First-principles data

| formula | symmetry | theory | result |
|---|---|---|---|
| monoclinic AlGaCaSe2S2 | P2_1 | DFT-LDA | volume 23.4 Å³/atom |
| orthorhombic ZnCd2Mg2Se5 | Imm2 | r2SCAN meta-GGA | mean electron mass 0.16 m_e |